First-principles data

1. chalcopyrite CuInSe2 [I-42d], magnesium substitutional on indium, 1-in-8 replacement: hybrid DFT (HSE06) calculated maximum gap around the Fermi energy 0.952 eV, calculated electronic gap between occupied and empty levels 0.000 eV [lab value: undoped CuInSe2 (I-42d): band gap = 1.04 eV (298 K)]
2. intermetallic CoCu5Al [R3m]: MACE-MPA-0 (machine-learned potential) Hill shear modulus 52.66 GPa, E_VRH 139.6 GPa, second-order elastic constant C11 223.8 GPa, second-order elastic constant C12 100.5 GPa, second-order elastic constant C13 78.02 GPa, second-order elastic constant C33 238.6 GPa
3. Nb2W2S7Se [P1]: mBEEF mean density of states in a window of roughly ±0.4 eV centred on E_F 0.453 states/eV per atom
4. MnFe3N4 (manganese iron nitride) [I-42m], chromium substitutional on manganese, 1-in-4 replacement: DFT (r2SCAN) (remark: doubtful: the cells may be in different spin or electronic states, so their differences needn't come from the stated change) substitutional energy -1.33 eV
5. double perovskite MgLa2HfO6, sulfur substitutional on oxygen (site 1 of 3), 1-in-24 replacement: hybrid DFT (HSE06) calculated maximum gap around the Fermi energy 5.389 eV, calculated electronic gap between occupied and empty levels 5.389 eV
6. intermetallic Mg2NiAg [P4/mmm], neutral silver antisite on the nickel site, 32-atom supercell: hybrid DFT (HSE06) mean density of states in a window of roughly ±0.4 eV centred on E_F 0.322 states/eV per atom
7. V3SnO8 [P1], Ga substituting for V (site 3 of 3), 1 in 9: DFT (r2SCAN) calculated electronic gap between occupied and empty levels 0.401 eV
8. CoNi4Cu [P4/mmm], (101) surface, 4.8 Å film: DFT (r2SCAN) mean density of states in a window of roughly ±0.2 eV centred on E_F 0.963 states/eV per atom, spin polarization near the Fermi level -68.52 %, highest spin magnetic moment among all atomic sites 2.072 Bohr magnetons